First-principles data

Formula & Case & Functional & Remark & Result \\
\hline
amorphous indium gallium zinc oxide with an atomic ratio of In:Ga:Zn = 2:3:1 & O atom (bonded to 2 In and 1 Ga; 3.96 Å from the defect) at an O vacancy (charge +2; the missing O was bonded to 1 In and 2 Ga; nearest metals In at 2.2 Å, Ga at 2.2 Å, Ga at 2.3 Å, In at 3.4 Å and Zn at 3.4 Å) & r²SCAN & such values missed their lab check; a learned potential made the glass & ¹⁷O quadrupole coupling constant (C_Q) 4.62 MHz; quadrupole asymmetry parameter η 0.41 \\
a-InGaO (In:Ga = 2:1) & O atom (bonded to 2 In and 2 Ga at 1.94 to 2.23 Å), quenched structure 2, no defects & r2SCAN with semicore states & such values missed their lab check; a learned potential made the glass; the sign means little, as η is near 1 & ¹⁷O quadrupole coupling constant (C_Q) 1.11 MHz \\
amorphous In-Ga-Zn oxide (In:Ga:Zn = 5:1:6) & O atom (bonded to 3 In and 1 Zn; 3.24 Å from the defect) at an O vacancy (charge 0; the missing O was bonded to 2 In and 2 Zn; nearest metals Zn at 1.7 Å, In at 1.8 Å, In at 2.0 Å, Zn at 2.4 Å and Zn at 3.1 Å) & LAK on r2SCAN geometries & such values missed their lab check; a learned potential made the glass & ¹⁷O quadrupole coupling constant (C_Q) -2.07 MHz \\
a-InZnO (In:Zn = 2:1) & O atom (bonded to 2 In and 2 Zn; 2.77 Å from the defect) at interstitial H (charge -1; as H on metal; nearest metals Zn at 1.6 Å, In at 2.1 Å, In at 3.1 Å, In at 3.6 Å and Zn at 3.6 Å) & LAK on r2SCAN geometries & such values missed their lab check; a learned potential made the glass; usually not the lowest form at this charge; the sign means little, as η is near 1 & ¹⁷O quadrupole coupling constant (C_Q) 1.15 MHz \\
amorphous indium gallium zinc oxide with an atomic ratio of In:Ga:Zn = 2:2:1 & O atom (bonded to 1 In, 1 Ga and 1 Zn at 1.84 to 2.08 Å), quenched structure 1, no defects & r2SCAN with semicore states & such values missed their lab check; a learned potential made the glass & ¹⁷O quadrupole coupling constant (C_Q) 4.81 MHz \\
amorphous indium gallium zinc oxide with an atomic ratio of In:Ga:Zn = 1:1:2 & O atom (bonded to 1 In and 3 Zn; 3.39 Å from the defect) at an O vacancy (charge 0; the missing O was bonded to 1 Ga and 3 Zn; nearest metals Ga at 1.4 Å, Zn at 1.7 Å, Zn at 2.0 Å, Zn at 2.2 Å and In at 2.9 Å) & LAK on r2SCAN geometries & such values missed their lab check; a learned potential made the glass & ¹⁷O quadrupole coupling constant (C_Q) -2.60 MHz \\
a-InGaZnO₄ (cooling rate 270 K/ps) & O atom (bonded to 2 Ga and 2 Zn; 3.86 Å from the defect) at interstitial H (charge -1; as H on metal; nearest metals Zn at 1.6 Å, Zn at 1.8 Å, In at 2.7 Å, Zn at 3.2 Å and Zn at 3.6 Å) & r²SCAN & such values missed their lab check; a learned potential made the glass; the structure isn't a minimum in HSE06; usually not the lowest form at this charge & ¹⁷O quadrupole coupling constant (C_Q) -2.86 MHz; quadrupole asymmetry parameter η 0.58 \\
a-GaZnO (Ga:Zn = 1:2) & O atom (bonded to 1 Ga and 2 Zn; 2.70 Å from the defect) at interstitial H (charge -1; as a hydroxyl; nearest metals Zn at 2.4 Å, Ga at 2.5 Å, Zn at 2.5 Å, Zn at 2.5 Å and Ga at 3.0 Å) & r²SCAN & such values missed their lab check; a learned potential made the glass; metals trap two of the electrons, and in HSE06 such forms are almost never as stable as charge +1 & ¹⁷O quadrupole coupling constant (C_Q) 5.51 MHz; quadrupole asymmetry parameter η 0.38 \\
amorphous In-Ga-Zn oxide (In:Ga:Zn = 2:1:1) & O atom (bonded to 4 In; 2.87 Å from the defect) at an O vacancy (charge 0; the missing O was bonded to 3 In and 1 Ga; nearest metals In at 1.8 Å, Ga at 1.9 Å, In at 2.6 Å, In at 3.4 Å and In at 3.6 Å) & LAK on r2SCAN geometries & such values missed their lab check; a learned potential made the glass & ¹⁷O quadrupole coupling constant (C_Q) 2.50 MHz \\
amorphous In-Ga-Zn oxide (In:Ga:Zn = 4:2:3) & O atom (bonded to 2 In and 2 Zn at 1.96 to 2.21 Å), defect-free, quenched sample 2 & LAK on r2SCAN geometries & such values missed their lab check; a learned potential made the glass & ¹⁷O quadrupole coupling constant (C_Q) -2.78 MHz \\
amorphous In-Ga oxide (In:Ga = 1:5) & O atom (bonded to 3 Ga at 1.82 to 1.91 Å), defect-free, quenched sample 2 & r²SCAN & such values missed their lab check; a learned potential made the glass & ¹⁷O quadrupole coupling constant (C_Q) 6.60 MHz; quadrupole asymmetry parameter η 0.12 \\
amorphous indium gallium zinc oxide with an atomic ratio of In:Ga:Zn = 10:1:1 & O atom (bonded to 3 In; 3.36 Å from the defect) at an O vacancy holding one H (charge -1; as H on metal; the missing O was bonded to 3 In and 1 Zn; nearest metals In at 1.7 Å, In at 2.0 Å, In at 2.3 Å, In at 3.5 Å and In at 3.9 Å) & HSE06 on r2SCAN geometries & such values missed their lab check; a learned potential made the glass; it may ionize in a larger cell; metals trap two of the electrons, and in HSE06 such forms are almost never as stable as charge +1 & ¹⁷O quadrupole coupling constant (C_Q) 6.16 MHz \\